Computed values

AgSrBa (I4mm)
functional: HSE06 hybrid DFT
remark: without LO-TO splitting
ω_max(Γ): 98 1/cm

NiSrSi (P4/nmm)
functional: r2SCAN meta-GGA
density: 4.103 g cm⁻³
average nearest-neighbor distance ⟨dNN⟩: 2.588 angstrom
unit-cell parameter a: 3.984 angstrom
lattice constant c: 8.896 angstrom
average Ni-site bond length (4 nearest neighbors): 2.277 angstrom

BaSr2BN3 (P4/mmm)
functional: r2SCANh
calculated Eg (direct): 1.023 eV

AgScSr2F8 (I4/mmm)
functional: HSE06 hybrid DFT
calculated Eg (direct): 5.304 eV

CaAl2Ga4 (I4/mmm)
functional: r2SCAN meta-GGA
enthalpy of formation: -0.15 eV per atom

CdCaSi (P63/mmc)
functional: GGA-PBEsol
calculated bandgap energy: 0.00 eV

Al2PSb (R3m)
functional: PBEsol+D3(BJ)
calculated bandgap energy: 0.37 eV

PbLiNO (R3m)
functional: TASK
hole eff. mass (directional harmonic avg.): 1.293 m0

ScZn2LiO4 (I-42m), in the LiZn2AlO4 lattice
functional: r2SCAN+D3(BJ)
calculated bandgap energy: 3.47 eV

AlGa2In2Sb5 (I-4m2)
functional: HSE06 hybrid DFT
calculated Eg (direct): 0.721 eV
hole eff. mass (directional harmonic avg.): 0.096 m0

ZnMg2Te3 (P63/mcm)
functional: SCAN
enthalpy of formation: -0.73 eV per atom

CrMoB2 (Amm2)
functional: OFR2
density of states within about 0.2 eV of the Fermi energy: 0.560 states/eV per atom
mean Fermi speed: 4.152 10⁵ m/s

Li6PO5Br (F-43m), in the Li6PO5Cl lattice
functional: r2SCAN meta-GGA
minimum optical phonon frequency ω_min at the Γ point (imaginary modes negative): 78.42 1/cm
average ε∞: 2.751
polarization-averaged long-wavelength refractive index: 1.659
Δn (ne − no): 0.000

Au2RbCs (P4/mmm)
functional: r2SCAN+D3(BJ)
electron effective mass m*: 0.25 m0

InGa3Al4As8 (R3m)
functional: HSE06 hybrid DFT
calculated bandgap energy: 1.36 eV

Zn2Cd4Se2Te3S (P1), +1% (100) biaxial strain
functional: HSE06 hybrid DFT
cell volume per atom: 29.5 Å³ per atom